Calculated properties

DFT (r2SCAN) predicts that Ti5Ge3 on AlGaN2(000-1) has a specific interface energy γi of 0.19 J m⁻².

DFT (r2SCAN) predicts that the interface between TaMoN and GaAs(001) has a specific interface energy γi of 0.52 J m⁻².